{"compound": "Ru on GaP(110)", "method": "r2SCAN with HSE06 band edges", "remark": "this method failed a lab check: a barrier's change between two contacts on one III–V crystal; this method failed a lab check: a barrier's change between two nitrides or other such compounds on Si or Ge", "electron barrier [eV]": 1.11, "hole barrier [eV]": 1.12}
{"compound": "SrPd₂(100) deposited on TiO₂(112) (I4₁/amd)", "method": "r2SCAN+rVV10 with HSE06 band edges", "remark": "this method failed a lab check: a barrier's change between two metals on one substrate", "electron barrier [eV]": 0.15, "hole barrier [eV]": 3.44}
{"compound": "Im-3m Mo(110) on Cmc21 SrBi2Ta2O9(100)", "method": "r2SCAN+rVV10 with HSE06 band edges", "remark": "this method failed a lab check: a barrier's change between two metals on one substrate", "electron barrier [eV]": 0.99, "hole barrier [eV]": 2.74}
{"compound": "Rh(100) deposited on cubic CdS(100)", "measured": "Rh on CdS: Schottky barrier for electrons = 0.75 eV (n-type, in hydrogen atmosphere)", "method": "r2SCAN+rVV10 with HSE06 band edges", "remark": "this method failed a lab check: a barrier's change between two metals on one substrate", "electron barrier [eV]": 0.86, "hole barrier [eV]": 1.25}
{"compound": "HfSi(110) deposited on SiC(110) (F-43m)", "method": "r2SCAN+rVV10 with HSE06 band edges", "remark": "this method failed a lab check: a barrier's change between two metals on one substrate", "electron barrier [eV]": 0.17, "hole barrier [eV]": 2.05}
{"compound": "RuO₂/Cd₂SeTe(110) interface", "method": "r2SCAN with HSE06 band edges", "remark": "this method failed a lab check: a barrier's change between two contacts on one III–V crystal; this method failed a lab check: a barrier's change between two nitrides or other such compounds on Si or Ge", "electron barrier [eV]": -0.01, "hole barrier [eV]": 1.10}
{"compound": "La/α-Ga₂O₃(0001) interface", "method": "r2SCAN with HSE06 band edges", "remark": "this method failed its lab check", "electron barrier [eV]": -0.15, "hole barrier [eV]": 4.77}
{"compound": "NdMg₂(100) deposited on ZrSiO₄(110)", "method": "r2SCAN+rVV10 with HSE06 band edges", "remark": "this method failed a lab check: a barrier's change between two metals on one substrate; 4f levels left out", "electron barrier [eV]": 1.22, "hole barrier [eV]": 5.27}
{"compound": "Sb/Ga₂AsP(001) interface", "method": "r2SCAN with HSE06 band edges", "remark": "this method failed a lab check: a barrier's change between two contacts on one III–V crystal; this method failed a lab check: a barrier's change between two nitrides or other such compounds on Si or Ge", "electron barrier [eV]": 1.21, "hole barrier [eV]": 0.59}
{"compound": "V₃Si/Si(110) interface, with Sb segregation", "method": "r2SCAN with HSE06 band edges", "remark": "this method failed its lab check", "electron barrier [eV]": 0.30, "hole barrier [eV]": 0.82}
{"compound": "interface between MoSi₂(110) and Si(001)", "method": "r²SCAN", "remark": "an idealized interface; this method failed its lab check", "electron barrier [eV]": 0.61, "hole barrier [eV]": 0.17}
{"compound": "HoMg(100) deposited on hexagonal MoS₂(0001)", "method": "r2SCAN+rVV10 with HSE06 band edges", "remark": "this method failed a lab check: a barrier's change between two metals on one substrate; 4f levels left out", "electron barrier [eV]": 0.53, "hole barrier [eV]": 0.92}
{"compound": "Rh(001)/YF₃(111) (β-YF3 structure)", "method": "r2SCAN+rVV10 with HSE06 band edges", "electron barrier [eV]": 4.62}
{"compound": "Rh(111)/LiGaO₂(010) (β-NaFeO2 structure)", "method": "r2SCAN+rVV10 with HSE06 band edges", "electron barrier [eV]": 1.90}
{"compound": "CoSi/H-terminated diamond(111) interface", "method": "r2SCAN with HSE06 band edges", "remark": "this method failed its lab check", "electron barrier [eV]": 4.82, "hole barrier [eV]": 0.48}
{"compound": "lanthanum impurity on the Ti site at the C49 TiSi₂(021)/Si(110) interface", "system": "1.19×10¹⁴ per cm²", "method": "r²SCAN", "remark": "an idealized interface; this method failed its lab check", "electron barrier [eV]": 0.38, "hole barrier [eV]": 0.40}
{"compound": "interfacial selenium impurity on silicon lattice sites, NiSi(010) on Si(001)", "system": "1.69×10¹⁴ per cm²", "method": "r²SCAN", "remark": "a lone dopant may differ; an idealized interface; this method failed its lab check", "electron barrier [eV]": 0.27, "hole barrier [eV]": 0.51}
{"compound": "NbGe₂/diamond(110) interface", "method": "r2SCAN with HSE06 band edges", "remark": "this method failed its lab check", "electron barrier [eV]": 4.30, "hole barrier [eV]": 1.00}
{"compound": "RuAl(100) deposited on AlGa₃N₄(010) [wurtzite (11-20)]", "method": "r2SCAN+rVV10 with HSE06 band edges", "remark": "this method failed a lab check: a barrier's change between two metals on one substrate", "electron barrier [eV]": 1.55, "hole barrier [eV]": 2.18}
{"compound": "NiB(110) deposited on CoAsS(010)", "method": "r2SCAN+rVV10 with HSE06 band edges", "remark": "this method failed a lab check: a barrier's change between two metals on one substrate", "electron barrier [eV]": 0.76, "hole barrier [eV]": 1.03}
{"compound": "TaB/CdTe(001) interface", "method": "r2SCAN with HSE06 band edges", "remark": "this method failed its lab check", "electron barrier [eV]": 0.58, "hole barrier [eV]": 0.66}
{"compound": "Os(0001)/PbWO₄(001) (scheelite structure)", "method": "r2SCAN+rVV10 with HSE06 band edges", "electron barrier [eV]": 1.87}
{"compound": "amorphous Ga2O3 on monolayer WSe2", "method": "r2SCAN with hybrid band edges", "remark": "a learned potential made the glass; this method failed its lab check", "electron barrier [eV]": -0.771, "hole barrier [eV]": 3.694}
{"compound": "TiAl(101) on Zr-ended SrZrO3(010) (orthorhombic perovskite structure)", "method": "r2SCAN+rVV10 with HSE06 band edges", "electron barrier [eV]": 1.21}
{"compound": "PdCoO₂(0001) deposited on Ta₃N₅(001)", "method": "r2SCAN+rVV10 with HSE06 band edges", "remark": "this method failed a lab check: a barrier's change between two metals on one substrate", "electron barrier [eV]": 0.48, "hole barrier [eV]": 1.75}
{"compound": "TaS₂/3C-SiC(110) interface", "method": "r2SCAN with HSE06 band edges", "remark": "this method failed its lab check", "electron barrier [eV]": -0.24, "hole barrier [eV]": 2.46}
{"compound": "Ta/F-terminated diamond(111) interface", "method": "r2SCAN with HSE06 band edges", "remark": "this method failed its lab check", "electron barrier [eV]": 1.12, "hole barrier [eV]": 4.17}
{"compound": "P63/mmc La(0001) on R-3m KTbS2(10-14)", "method": "r2SCAN+rVV10 with HSE06 band edges", "remark": "this method failed a lab check: a barrier's change between two metals on one substrate; 4f levels left out", "electron barrier [eV]": 0.35, "hole barrier [eV]": 2.79}
{"compound": "Mo₂S₃/Si(110) interface", "method": "r2SCAN with HSE06 band edges", "remark": "this method failed its lab check", "electron barrier [eV]": -0.01, "hole barrier [eV]": 1.13}
{"compound": "Sm/CdSe(10-10) interface", "method": "r2SCAN with HSE06 band edges", "remark": "this method failed a lab check: a barrier's change between two contacts on one III–V crystal; this method failed a lab check: a barrier's change between two nitrides or other such compounds on Si or Ge; 4f levels left out", "electron barrier [eV]": -0.54, "hole barrier [eV]": 1.96}
{"compound": "Fm-3m Ag(111) on Pnma GeSe(100)", "method": "r2SCAN+rVV10 with HSE06 band edges", "remark": "this method failed a lab check: a barrier's change between two metals on one substrate", "electron barrier [eV]": 0.65, "hole barrier [eV]": 0.68}
{"compound": "CoSi₂/Si(110) interface, with Pd segregation", "method": "r2SCAN with HSE06 band edges", "remark": "this method failed its lab check", "electron barrier [eV]": 0.58, "hole barrier [eV]": 0.54}